DFT results

We ran r2SCAN on LaYRu in P-62m and found that its perceptual lightness L* is 81, its CIELAB a* is 3, its colour coordinate b* is -2 and its chroma C* is 4.

When tetragonal Ca2 Cu4 Ga3 Sn1 in P-4m2, no. 115 is calculated with r2SCAN, the perceptual lightness L* is 87, the CIELAB a* is -1, the colour coordinate b* is 10 and the chroma C* is 10.

We ran r2SCAN on hexagonal Rh6 Sc1 Sn4 in P-6m2, no. 187 and found that its perceptual lightness L* is 77, its CIELAB a* is 5, its colour coordinate b* is 2 and its chroma C* is 5.

We ran r2SCAN on monoclinic In5 Zn2 Zr4 in P2/m, no. 10 and found that its perceptual lightness L* is 77, its CIELAB a* is 1, its colour coordinate b* is 2 and its chroma C* is 2.

When monoclinic S3 Zr2 in C2/m, no. 12 is calculated with r2SCAN, the perceptual lightness L* is 60, the CIELAB a* is 16, the colour coordinate b* is 15 and the chroma C* is 23.

We ran r2SCAN on orthorhombic Ag4 Ge2 La3 Sn2 in Immm, no. 71 and found that its perceptual lightness L* is 75, its CIELAB a* is 1, its colour coordinate b* is -2 and its chroma C* is 2.

We ran r²SCAN+rVV10 on tetragonal La2 Pt2 Te1 in P4/mbm, no. 127 and found that its perceptual lightness L* is 73, its CIELAB a* is 5, its colour coordinate b* is 0.00 and its chroma C* is 5.

We ran r2SCAN on Ca2Mg3Cu4 in C2/m and found that its perceptual lightness L* is 90, its CIELAB a* is -1, its colour coordinate b* is 10 and its chroma C* is 10.

When tetragonal Ca1 La1 Ru1 Y2 in P4/mmm, no. 123 is calculated with r2SCAN, the perceptual lightness L* is 75, the CIELAB a* is 9, the colour coordinate b* is -4 and the chroma C* is 10.

When tetragonal Pd6 Th1 Y1 in P4/mmm, no. 123 is calculated with r2SCAN, the perceptual lightness L* is 78, the CIELAB a* is 1, the colour coordinate b* is -3 and the chroma C* is 3.

When tetragonal As1 Ge2 Zr5 in I4/mcm, no. 140 is calculated with r2SCAN, the perceptual lightness L* is 73, the CIELAB a* is 1, the colour coordinate b* is 0.00 and the chroma C* is 1.

When HfPd5 in Cmmm is calculated with r2SCAN, the perceptual lightness L* is 79, the CIELAB a* is -2, the colour coordinate b* is -4 and the chroma C* is 4.